* Sr₆Ga₅ [Immm, No. 71]: r²SCAN stiffness matrix element C55 10.6 GPa
* MnZr₂TiS₆ [R3, No. 146]: r²SCAN stiffness matrix element C15 2.6 GPa
* ErNiGe3 [Cmmm]: r²SCAN stiffness matrix element C44 40.0 GPa
* iron disilicide (FeSi₂) [C2/m, No. 12]: r²SCAN stiffness matrix element C22 240 GPa
* V₅Ni [Cmmm, No. 65]: r²SCAN stiffness matrix element C11 284 GPa
* SrSnS₂F [P4/nmm, No. 129]: r²SCAN stiffness matrix element C12 37.8 GPa
* Sc4Ni2PtAu [R-3m]: r²SCAN stiffness matrix element C14 -1.6 GPa
* La₂Cu₄GaAl₃ [P4̄m2, No. 115]: r²SCAN stiffness matrix element C44 20.8 GPa
* Hf₄AuC₂Sb [P6̄m2, No. 187]: r²SCAN stiffness matrix element C44 42.5 GPa
* Mn₂RhS₆ [C2/m, No. 12]: r2SCAN+rVV10 stiffness matrix element C66 16.0 GPa, stiffness matrix element C25 4.0 GPa
* Zr₂Mn₃Al [C2/m, No. 12]: r²SCAN stiffness matrix element C11 186 GPa, stiffness matrix element C12 20.6 GPa, stiffness matrix element C13 38.8 GPa, stiffness matrix element C22 211 GPa, stiffness matrix element C23 37.9 GPa, stiffness matrix element C33 214 GPa
* Y₂Pd₄GeSi₃ [P4̄m2, No. 115]: r²SCAN stiffness matrix element C12 82.4 GPa, stiffness matrix element C44 47.7 GPa
* La6PtP2Se3 [C2/m]: r2SCAN+rVV10 stiffness matrix element C15 10.6 GPa, stiffness matrix element C25 -6.6 GPa, stiffness matrix element C35 -3.9 GPa
* BaPtCuBi₂ [P2₁/m, No. 11]: r2SCAN+rVV10 stiffness matrix element C46 9.6 GPa
* Bi₂MnRhO₈ [Cmmm, No. 65]: r²SCAN stiffness matrix element C66 24.1 GPa
* LaNiGeN [P4/nmm]: r²SCAN stiffness matrix element C66 70.3 GPa
* Mg₇Rh₂Sn₂ [Immm, No. 71]: r²SCAN stiffness matrix element C44 12.0 GPa
* YMn₃Ni₂ [Amm2, No. 38]: r²SCAN stiffness matrix element C11 207 GPa, stiffness matrix element C12 67.8 GPa, stiffness matrix element C13 65.6 GPa, stiffness matrix element C22 137 GPa, stiffness matrix element C23 65.7 GPa, stiffness matrix element C33 146 GPa
* V10Ge6B [P-31m]: r²SCAN stiffness matrix element C12 75.0 GPa
* calcium nickel nitride (CaNiN) [P4/mmm, No. 123]: r²SCAN stiffness matrix element C11 161 GPa, stiffness matrix element C12 56.0 GPa, stiffness matrix element C13 35.0 GPa, stiffness matrix element C33 500 GPa, stiffness matrix element C44 31.7 GPa, stiffness matrix element C66 70.2 GPa
* Ba₆MgGa [I4/mmm, No. 139]: r²SCAN stiffness matrix element C66 6.4 GPa
* Ti₂CoAs [P2₁/m, No. 11]: r²SCAN stiffness matrix element C25 0.2 GPa
* NiBi₃ [Pnma, No. 62]: r2SCAN+rVV10 stiffness matrix element C66 17.0 GPa
* V₂W₂Al [C2/m, No. 12]: r²SCAN stiffness matrix element C35 -5.8 GPa